[r²SCAN+rVV10] Pmmn RuB2(110) on I41/amd Mg2NF(101) (remark: this method failed a lab check: work of separation): ideal work of separation = 1.34 J/m²
[r²SCAN+rVV10] cubic Mg3NF3(100) deposited on cubic Ge(100), coincidence cell 4: ideal work of separation = 0.767 J/m², closest atomic contact across the interface = 2.08 Å, dipole potential step across the interface = -2.26 eV
[r²SCAN+rVV10] R-3m CuCrO2(11-20) on Pnma BaBr2(001): ideal work of separation = 0.687 J/m², closest atomic contact across the interface = 2.54 Å, dipole potential step across the interface = 0.274 eV
[r²SCAN+rVV10] Fm-3m SnTe(100) on Fm-3m PbSe(100): ideal work of separation = 0.704 J/m², closest atomic contact across the interface = 3.03 Å, dipole potential step across the interface = 0.315 eV
[r²SCAN+rVV10] trigonal SiTe2(0001) deposited on tetragonal AlGaAs2(112) [zincblende (110)], coincidence cell 3 (remark: this method failed a lab check: work of separation): ideal work of separation = 0.204 J/m²
[r²SCAN+rVV10] mullite-type Bi2Al4O9(001) deposited on cubic Ge(100), coincidence cell 3: ideal work of separation = 0.805 J/m², closest atomic contact across the interface = 1.88 Å, dipole potential step across the interface = -1.09 eV
[r²SCAN+rVV10] α-Ga(111) deposited on tetragonal Ag2BaGeS4(110) (remark: this method failed a lab check: work of separation): ideal work of separation = 1.07 J/m²
[r²SCAN+rVV10] L12 VRh3(100) deposited on L12 NbRh3(100), coincidence cell 2: ideal work of separation = 6.33 J/m², closest atomic contact across the interface = 2.65 Å, contact potential difference (CPD) = 0.315 eV
[r²SCAN+rVV10] fcc Au(111) deposited on orthorhombic Tl2BeF4(100) (remark: this method failed a lab check: work of separation): ideal work of separation = 0.424 J/m²
[r²SCAN+rVV10] antifluorite Ir2P(100) deposited on cubic LuS(100): ideal work of separation = 3.98 J/m², closest atomic contact across the interface = 2.86 Å, contact potential difference (CPD) = 2.83 eV
[r²SCAN+rVV10] tetragonal MnPd(110) deposited on fcc Cu(110), coincidence cell 2: ideal work of separation = 3.00 J/m², closest atomic contact across the interface = 2.38 Å, contact potential difference (CPD) = -0.386 eV
[r²SCAN+rVV10] tetragonal Hf3Si2(110) deposited on tetragonal AgAlSe2(101) (remark: this method failed a lab check: work of separation): ideal work of separation = 2.48 J/m²
[r²SCAN+rVV10] fcc Pt(111) deposited on cubic ThN(111): ideal work of separation = 5.58 J/m², closest atomic contact across the interface = 2.75 Å, contact potential difference (CPD) = 2.17 eV
[r²SCAN+rVV10] tetragonal Sn(100) deposited on TaN(10-11) [P-6m2], coincidence cell 4: ideal work of separation = 3.00 J/m², closest atomic contact across the interface = 2.83 Å, contact potential difference (CPD) = -0.0718 eV
[r²SCAN+rVV10] cubic HfB12(110) deposited on cubic Y2Ti2O7(110) (remark: this method failed a lab check: work of separation): ideal work of separation = 1.89 J/m²
[r²SCAN+rVV10] Immm LiC(112) on Fm-3m BaF2(111): ideal work of separation = 0.757 J/m², closest atomic contact across the interface = 1.86 Å, dipole potential step across the interface = 1.37 eV
[r²SCAN+rVV10] bcc Li(110) deposited on tetragonal V5Si3(101): ideal work of separation = 2.22 J/m², closest atomic contact across the interface = 2.43 Å, contact potential difference (CPD) = -0.937 eV
[r²SCAN+rVV10] Fm-3m GeTe(100) on I4/mmm K2UO4(001): ideal work of separation = 0.329 J/m², closest atomic contact across the interface = 3.40 Å, dipole potential step across the interface = 0.788 eV
[r²SCAN+rVV10] P63/mmc CaIn2P2(10-10) on F-43m GaAs(110): ideal work of separation = 0.374 J/m², closest atomic contact across the interface = 2.76 Å, dipole potential step across the interface = -0.311 eV
[r²SCAN+rVV10] Cu(001) on top of TiO2(101) (anatase structure) (remark: this method failed a lab check: a work of adhesion's change between two substrates): ideal work of separation = 1.03 J/m², work of adhesion (lesser of the work of separation and twice the metal surface energy) = 1.03 J/m², Young's contact angle = 119 degrees
[r²SCAN+rVV10] fluorite-type HgF2(111) deposited on rhombohedral YOF(0001): ideal work of separation = 1.09 J/m², closest atomic contact across the interface = 2.40 Å, dipole potential step across the interface = 0.00784 eV
[r²SCAN+rVV10] bcc Ta(100) deposited on bcc V(100): ideal work of separation = 4.57 J/m², closest atomic contact across the interface = 2.52 Å, contact potential difference (CPD) = 0.0479 eV
[r²SCAN+rVV10] Nb(110) on top of ZrO2(110) (polar orthorhombic hafnia structure) (remark: this method failed a lab check: a work of adhesion's change between two substrates): ideal work of separation = 2.13 J/m², work of adhesion (lesser of the work of separation and twice the metal surface energy) = 2.13 J/m², Young's contact angle = 98.2 degrees
[r²SCAN+rVV10] tetragonal Ag2BaGeS4(001) deposited on orthorhombic P(010): ideal work of separation = 0.309 J/m², closest atomic contact across the interface = 2.78 Å, dipole potential step across the interface = 0.256 eV